Within optB88-vdW//rev-vdW-DF2, *HCOOH → *HCOO + *H on Mo(110) predosed with chlorine to 8.9 atoms nm⁻² (simulation cell of 1.12 nm² in the surface plane) (remark: the same calculation in rev-vdW-DF2 missed its lab check on clean surfaces' barriers; the layer rearranges into a higher form than its reference, and a lower one may exist; it binds differently on the clean surface) is found to have a difference in gas-referenced transition-state energy between the covered and clean surfaces (covered − clean) of 1.31 eV.